{"formula": "slab model of the orthorhombic Pca21 ZrO2 (111) surface (free-standing, 5 cation layers)", "case": "polarization along c, fluorine substituted for oxygen 2:1 on both surfaces, 2 O replaced per surface per 46 Å² cell", "xc": "one-shot HSE06 on r2SCAN+rVV10 orbitals and geometries", "remark": "not checked against measurements; it may have no barrier to the lower form; only metastable; the k-mesh can miss a band edge", "surface ionization energy at the positive end of the polarization [eV]": 8.59, "ionization potential of the negatively polarized surface [eV]": 9.90, "EA (positive polar face) [eV]": 3.64, "depth of the conduction band minimum below the vacuum level of the negative polar face [eV]": 4.94, "calculated electronic band gap (counting any surface states) [eV]": 4.96}
{"formula": "slab model of the orthorhombic Pca21 Hf0.5Zr0.5O2 (011) surface (free-standing, 8 cation layers)", "case": "c-axis polarization, plane-by-plane Hf/Zr alternation, top and bottom each with 3 × (2 F in place of one O) per 37 Å² cell", "xc": "r2SCAN+rVV10", "remark": "not checked against measurements; the k-mesh can miss a band edge", "surface ionization energy at the positive end of the polarization [eV]": 8.54, "ionization potential of the negatively polarized surface [eV]": 9.74, "EA (positive polar face) [eV]": 4.64, "depth of the conduction band minimum below the vacuum level of the negative polar face [eV]": 5.84, "calculated electronic band gap (counting any surface states) [eV]": 3.90}
{"formula": "a free-standing (010) film of 6 cation layers cut from monoclinic (P21/c) HfO2", "case": "with 1 × (O replaced by 2 F) on each face per 26 Å² cell", "xc": "r2SCAN+rVV10", "remark": "the same calculation in HSE06 missed its lab check; the k-mesh can miss a band edge", "ionisation energy from the bulk band edge (mean of both faces) [eV]": 8.32}
{"formula": "free-standing wurtzite (P6_3mc) GaN(10-10) slab with 4 cation layers", "case": "pristine surface", "xc": "HSE06 on r2SCAN+rVV10 geometries", "remark": "not checked against measurements; the k-mesh can miss a band edge", "average ionization potential of the two surfaces [eV]": 6.29, "mean electron affinity of the two faces [eV]": 3.52, "calculated electronic band gap (counting any surface states) [eV]": 2.77}